DFT results

| Compound | Case | Method | Remark | Result |
|---|---|---|---|---|
| reaction Ru(EtCp)* + O* → Ru(cyclo[C(CH2CH2)CHCHCHCH])* + OH* on Ru(10-11) | - | optB88-vdW//rev-vdW-DF2 | this method puts whole depositions too far uphill | reaction energy relative to isolated adsorbed species, without coadsorbate interactions 0.46 eV |
| Mo((CH3)3CN)(N(CH3)2) dissociation to Mo(N(CH3)2) + (CH3)3CN (all species adsorbed on Mo(111)) | - | RPBE//rev-vdW-DF2 | this method puts whole depositions too far uphill | reaction energy relative to isolated adsorbed species, without coadsorbate interactions 0.52 eV |
| CH3C(C)CH2* → CH3C(C)CH* + H* on Rh(111) | - | optB88-vdW//rev-vdW-DF2 | not checked against measurements | reaction energy relative to isolated adsorbed species, without coadsorbate interactions 0.09 eV |
| disordered RuO2/Ru(0001) with 3.8 OH nm⁻², a stand-in for ruthenium's native oxide | reaction O-H* + Ru(EtCp)2 → O-Ru(EtCp)* + EtCpH (Ru(EtCp)2 = bis(ethylcyclopentadienyl)ruthenium) at a full inhibitor layer of (dimethylamino)trimethylsilane (bound by SiMe3(NMe2) + H* → SiC3H9* + C2H7N; 2.5 per nm²), less one molecule per cell,, cell footprint 1.57 nm² | optB88-vdW//r²SCAN+rVV10 | not checked against measurements; its electronic state is in doubt; one patch of a glass that a learned potential made | reaction energy from the separated reactants to the adsorbed products 0.56 eV |
| AlH2* + CoCl2* → AlH2Cl* + CoCl* on CoAl(110) (Al/Co termination) | - | RPBE//rev-vdW-DF2 | this method puts whole depositions too far uphill; the program warned about an electronic state | reaction energy relative to isolated adsorbed species, without coadsorbate interactions -1.56 eV |
| surface reaction CH3C(C)O* → CH3CC* + O* on the Si-terminated MnP-type RhSi(011) surface (axes b < a < c) | - | optB88-vdW//rev-vdW-DF2 | not checked against measurements | reaction energy relative to isolated adsorbed species, without coadsorbate interactions 0.61 eV |
| H loss from cyclo[CCCH2CCHCHCHCH]* to the surface, giving cyclo[CCCH2CCCHCHCH]* + H*, on Al/Ir-terminated IrAl(110) | - | rev-vdW-DF2 | not checked against measurements | reaction energy relative to isolated adsorbed species, without coadsorbate interactions -0.51 eV |
| hydroxylated α-Al2O3(0001), with 15.3 bridging OH per nm² | reaction O-AlMe2* → O-Al(CH2)* + CH4 (hydrogen transfer between ligands; following O-H* + AlMe3 → O-AlMe2* + CH4; the grafted Al is bonded to one O and one OH of the surface), 1.37 nm² cell | ωB97M-V//r²SCAN+rVV10 | not checked against measurements | energy change of reaction, final state = separated products 2.10 eV; energy change of reaction up to the adsorbed products 1.89 eV; energy of desorption of the gaseous product 0.21 eV |
| bond scission in adsorbed C2H2 to give 2 CH* on Ir(111) | - | r²SCAN+rVV10//rev-vdW-DF2 | not checked against measurements | reaction energy relative to isolated adsorbed species, without coadsorbate interactions -0.71 eV |
| Al(N(CH3)2)I* → Al(N(CH3)2)* + I* on Al-terminated Al3Ta(110) | - | RPBE//rev-vdW-DF2 | this method puts whole depositions too far uphill | reaction energy relative to isolated adsorbed species, without coadsorbate interactions 0.61 eV |
| bare W(110) | reaction HfCl4 → HfCl3* + Cl* at a full inhibitor layer of thiophene (bound by thiophene → C4H4S*; 2.7 per nm²), 1.48 nm² cell | rev-vdW-DF2//r²SCAN+rVV10 | not checked against measurements | reaction energy from the separated reactants to the adsorbed products -0.48 eV |
| reaction Ta((CH3)3CN)(NH3)* → Ta((CH3)3CN)(NH2)* + H* on N-terminated ε-TaN(10-11) | - | optB88-vdW//rev-vdW-DF2 | this method puts whole depositions too far uphill | reaction energy relative to isolated adsorbed species, without coadsorbate interactions -1.78 eV |